[r2SCAN+rVV10 on rescaled r2SCAN geometries] cubic Ni3Si [No. 221], Cl at a vacancy trap on the Si sublattice, Cl coordinated by 12 Ni (remark: not checked against measurements; the small cell strains the interstitial, raising its energy): binding energy E_b between the vacancy and the Cl interstitial (zero-point vibrations omitted, positive if binding is favourable) = 5.96 eV, energy released when the vacancy captures an interstitial Cl atom (positive if exothermic, with r²SCAN zero-point correction) = 6.00 eV
[PBEsol on rescaled r2SCAN geometries] hexagonal NbN [No. 187], Cl at a vacancy trap on the N sublattice, Cl coordinated by 6 Nb and 8 N (remark: not checked against measurements; the small cell strains the interstitial, raising its energy): binding energy E_b between the vacancy and the Cl interstitial (zero-point vibrations omitted, positive if binding is favourable) = 8.17 eV, energy released when the vacancy captures an interstitial Cl atom (positive if exothermic, with r²SCAN zero-point correction) = 8.17 eV